Calculated properties

At the DFT (PBEsol) level, ZrHfO4 in I-4m2 (under biaxial strain of +1.5% in the (001) plane) (remark: without LO-TO splitting) shows a highest phonon wavenumber at q = 0 (without LO–TO splitting) of 599 1/cm.

At the DFT (PBEsol) level, wurtzite beryllium monoxide in P63mc (under uniaxial strain of -0.8% in the [0001] direction) (remark: without LO-TO splitting) shows a highest phonon wavenumber at q = 0 (without LO–TO splitting) of 875 1/cm. As measured, unstrained BeO (bromellite, P63mc) has a highest zone-centre phonon of 1097 cm⁻¹ (Raman).